First-principles data

crystal & space group & functional & E$_{f}$ [eV atom⁻¹] \\
\hline
CuGe$_{2}$ & #12 & DFT (PBEsol) & 0.1 \\
Pt2Pb3Se3Te2 & R-3m & PET-OMat-S (machine-learned potential) & -0.2 \\